formula, symmetry, system, functional, remark, result
SrMgPdSi2, I-4m2, "Co-for-Pd substitution, substitution level 1/5", PBEsol, -, density of states within about 0.4 eV of the Fermi energy 0.442 states/eV per atom; spin polarization P close to the Fermi level -5.24 %; net magnetic moment of the simulation cell (spin only) 0.399 μB; maximum local spin moment 0.329 μB
ScPt2, Fddd, -, PBEsol, -, density of states within about 0.4 eV of the Fermi energy 0.350 states/eV per atom
Sr2Pt3PdAl4, P-4m2, "neutral Al vacancy (site 1 of 3), 30-atom cell", PBEsol, -, density of states within about 0.4 eV of the Fermi energy 0.480 states/eV per atom
Ca3Cu2Zn2Sb4, P-3m1, "neutral Zn-on-Cu antisite defect, 44 atoms/cell", LDA, -, density of states within about 0.4 eV of the Fermi energy 0.206 states/eV per atom
Ta2Pd18In3Ga, I4/mmm, -, r2SCAN, -, density of states within about 0.4 eV of the Fermi energy 0.377 states/eV per atom; mixing energy relative to TaPd9Ga2 and TaPd9In2 in the I4/mmm structure 5.218 meV atom⁻¹
ZrTiCu2Si4, P4mm, "neutral Zr monovacancy, 32 atoms/cell", PBEsol, -, density of states within about 0.4 eV of the Fermi energy 0.421 states/eV per atom
ScVFe4, F-43m, -, PBEsol, doubtful, density of states within about 0.4 eV of the Fermi energy 1.177 states/eV per atom; spin polarization P close to the Fermi level -17.48 %; maximum local spin moment 1.671 μB
TaNbCo3Cu, R3m, "Hf-for-Ta substitution, substitution level 1/4", vdW-DF3-opt1, -, density of states within about 0.4 eV of the Fermi energy 1.326 states/eV per atom
La2Au4ZnGa3, P-4m2, "Li-for-Ga substitution (5-fold site), substitution level 1/12", HSE06, -, density of states within about 0.4 eV of the Fermi energy 0.470 states/eV per atom
SrLa2Ag, P4mm, "neutral La-on-Sr antisite, 32-atom cell", HSE06, -, density of states within about 0.4 eV of the Fermi energy 0.988 states/eV per atom
Sc4Sb3Se, Cmmm, "Nb-for-Sb substitution (site 1 of 2), substitution level 1/12", HSEsol, -, density of states within about 0.4 eV of the Fermi energy 0.278 states/eV per atom
Pt5S5Se3Te2, P3m1, -, HSE06+D3(BJ), -, density of states within about 0.4 eV of the Fermi energy 0.187 states/eV per atom
Ru2CoAl3, Fmmm, -, LDA, doubtful, density of states within about 0.4 eV of the Fermi energy 0.707 states/eV per atom
Ba2MgAl7, P-4m2, "Pb-for-Mg substitution, substitution level 1/4", HSE06, -, density of states within about 0.4 eV of the Fermi energy 0.231 states/eV per atom
La3Al2, P4/mbm, "Ga substituting for Al, 12.5% Ga", HSE06, -, density of states within about 0.4 eV of the Fermi energy 0.881 states/eV per atom
Ti2Ni3CuAl2, P3m1, -, HSE06, -, density of states within about 0.4 eV of the Fermi energy 0.376 states/eV per atom
MnZnSnSe4, Imma, -, r2SCAN, -, density of states within about 0.4 eV of the Fermi energy 0.209 states/eV per atom; spin polarization P close to the Fermi level 45.36 %; maximum local spin moment 4.418 μB
osbornite (TiN), -, -, PBEsol+U+SOC, -, density of states within about 0.4 eV of the Fermi energy 0.396 states/eV per atom
ordered Hf2Sn0.5Ge0.5, P4/mcc, -, optPBE-vdW, -, density of states within about 0.4 eV of the Fermi energy 0.492 states/eV per atom
Ta3Nb4N7, I4/mmm, "Bi substituting for Nb (site 1 of 2), 25% Bi", rev-vdW-DF2, -, density of states within about 0.4 eV of the Fermi energy 0.411 states/eV per atom
V2Sn3S10, C2/m, -, LDA, -, density of states within about 0.4 eV of the Fermi energy 0.433 states/eV per atom; spin polarization P close to the Fermi level 34.44 %; maximum local spin moment 0.804 μB
La4Cu2O, I4/mmm, -, vdW-DF-C09, -, density of states within about 0.4 eV of the Fermi energy 0.825 states/eV per atom
Ti3AlC, R-3m, -, mTASK, -, density of states within about 0.4 eV of the Fermi energy 0.579 states/eV per atom
WMo2Ge3Si3, Cm, "Mn-for-Mo substitution (next to 6 Ge and 4 Si), substitution level 1/6", HSE06, -, density of states within about 0.4 eV of the Fermi energy 0.144 states/eV per atom; spin polarization P close to the Fermi level -31.38 %; net magnetic moment of the simulation cell (spin only) 2.928 μB; maximum local spin moment 3.531 μB